Pt5In (Cmmm) by DFT-r2SCAN (remark: doubtful: the average over energy may be far from the value at the Fermi level itself, and can even change the other way) → density of states N(E) averaged over approximately E_F ± 0.4 eV 0.785 states/eV per atom
WMoRuRh (P4mm), 1/1 superlattice by DFT-PBEsol → density of states N(E) averaged over approximately E_F ± 0.4 eV 0.755 states/eV per atom